compound & symmetry & theory & remark & result \\
\hline
monoclinic RbKCoBr$_4$ & P2$_1$/m & hybrid DFT (HSE06) & - & calculated minimum direct band gap 4.30 eV \\
InCrO4 & Cmcm & hybrid DFT (HSE06) & - & calculated minimum direct band gap 2.28 eV \\
monoclinic KBi(CO$_3$)$_2$ & C2/c & hybrid DFT (HSE06) & - & calculated minimum direct band gap 5.87 eV; calculated band-gap energy (incl. SOC) 4.69 eV; calculated E$_g$^dir (with SOC) 4.72 eV \\
monoclinic ordered Sn$_{0.5}$Ge$_{0.5}$Te & Pm & GW (G0W0 from HSE06) & - & calculated minimum direct band gap 0.33 eV; VBM quasiparticle weight Z 0.77; quasiparticle renormalization factor Z at the CBM 0.77 \\
RbLaCdS3 & Cmcm & hybrid DFT (HSE06) & - & calculated minimum direct band gap 3.51 eV; calculated band-gap energy (incl. SOC) 3.49 eV \\
CoSO4 & P3121 & hybrid DFT (HSE06) & - & calculated minimum direct band gap 5.20 eV \\
orthorhombic Ba$_3$In$_2$Sb$_4$ & Pnnm & r2SCAN+rVV10 & - & calculated minimum direct band gap 0.25 eV; calculated band-gap energy (incl. SOC) 0.09 eV \\
Mg2PoS & I-42d & hybrid DFT (HSE06) & - & calculated minimum direct band gap 2.40 eV; calculated band-gap energy (incl. SOC) 1.97 eV; calculated E$_g$^dir (with SOC) 1.97 eV \\
triclinic C$_{18}$H$_{20}$N$_2$NiO$_4$ & P$\bar{1}$ & hybrid DFT (HSE06) & - & calculated minimum direct band gap 3.22 eV; calculated band-gap energy (incl. SOC) 3.18 eV \\
monoclinic TlGdBeF$_6$ & P2$_1$/m & hybrid DFT (HSE06) & - & calculated minimum direct band gap 6.90 eV; calculated band-gap energy (incl. SOC) 6.59 eV \\
Ti(SO4)2 & R3 & DFT (r2SCAN) & - & calculated minimum direct band gap 2.81 eV \\
Li3FeV(PO4)2F2 & P-1 & hybrid DFT (HSE06) & - & calculated minimum direct band gap 2.01 eV \\
tetragonal BeIn$_2$Se$_4$ & I$\bar{4}$ & hybrid DFT (HSE06) & - & calculated minimum direct band gap 2.20 eV; calculated band-gap energy (incl. SOC) 2.06 eV; calculated E$_g$^dir (with SOC) 2.06 eV \\
triclinic Nd$_2$Mo$_4$O$_{15}$ & P$\bar{1}$ & DFT (r2SCAN) & 4f levels left out & calculated minimum direct band gap 3.44 eV \\
SbP3O9 & Cc & DFT (r2SCAN) & - & calculated minimum direct band gap 5.25 eV; calculated band-gap energy (incl. SOC) 5.10 eV \\
Mg5TeSe4 & I-4m2 & GW (G0W0 from r2SCAN) & - & calculated minimum direct band gap 3.89 eV; VBM quasiparticle weight Z 0.79; quasiparticle renormalization factor Z at the CBM 0.82; calculated band-gap energy (incl. SOC) 3.66 eV; calculated E$_g$^dir (with SOC) 3.66 eV \\
monoclinic AgPO$_3$ & P2$_1$/c & hybrid DFT (HSE06) & - & calculated minimum direct band gap 3.84 eV; calculated band-gap energy (incl. SOC) 3.77 eV \\
Cs3U2O6(PO4) & C2/c & hybrid DFT (HSE06) & - & calculated minimum direct band gap 4.29 eV; calculated band-gap energy (incl. SOC) 3.71 eV; calculated E$_g$^dir (with SOC) 3.71 eV \\
C13H15NO2 & P-1 & hybrid DFT (HSE06) & - & calculated minimum direct band gap 4.06 eV; calculated band-gap energy (incl. SOC) 4.04 eV \\
hexagonal Cs$_2$RbAs & P6$_3$/mmc & r2SCAN+rVV10 & - & calculated minimum direct band gap 0.46 eV \\
monoclinic Ac$_2$FeRhO$_6$ & P2$_1$/c & hybrid DFT (HSE06) & - & calculated minimum direct band gap 2.88 eV; calculated band-gap energy (incl. SOC) 2.75 eV \\
tetragonal Cs$_2$ScI$_5$ & I4mm & hybrid DFT (HSE06) & - & calculated minimum direct band gap 3.67 eV; calculated band-gap energy (incl. SOC) 3.39 eV; calculated E$_g$^dir (with SOC) 3.39 eV \\
monoclinic FrCu$_2$Cl$_6$ & C2/m & hybrid DFT (HSE06) & - & calculated minimum direct band gap 0.66 eV; calculated band-gap energy (incl. SOC) 0.63 eV \\
trigonal AcInPuO$_6$ & P$\bar{3}$1c & hybrid DFT (HSE06) & - & calculated minimum direct band gap 2.71 eV \\
Ba3NS & C2/c & hybrid DFT (HSE06) & - & calculated minimum direct band gap 0.37 eV \\
orthorhombic BaGa$_2$Se$_4$ & Cccm & GW (G0W0 from r2SCAN) & - & calculated minimum direct band gap 3.46 eV; VBM quasiparticle weight Z 0.78; quasiparticle renormalization factor Z at the CBM 0.80; calculated band-gap energy (incl. SOC) 3.22 eV; calculated E$_g$^dir (with SOC) 3.43 eV \\
BaZnOSe & P3m1 & DFT (r2SCAN) & - & calculated minimum direct band gap 2.43 eV \\
monoclinic SrV(PO$_4$)$_2$ & C2/m & GW (G0W0 from r2SCAN) & - & calculated minimum direct band gap 2.59 eV; calculated band-gap energy (incl. SOC) 2.53 eV; VBM quasiparticle weight Z 0.70; quasiparticle renormalization factor Z at the CBM 0.69 \\
orthorhombic KAgCl$_2$ & Cmcm & hybrid DFT (HSE06) & - & calculated minimum direct band gap 3.79 eV; calculated band-gap energy (incl. SOC) 3.59 eV \\
RbNp2Cl6 & P-1 & hybrid DFT (HSE06) & - & calculated minimum direct band gap 2.33 eV \\
orthorhombic RaZnOS & Cmcm & hybrid DFT (HSE06) & - & calculated minimum direct band gap 3.30 eV; calculated band-gap energy (incl. SOC) 3.27 eV; calculated E$_g$^dir (with SOC) 3.27 eV \\
monoclinic KFeMo$_2$O$_8$ & C2/c & hybrid DFT (HSE06) & - & calculated minimum direct band gap 3.91 eV \\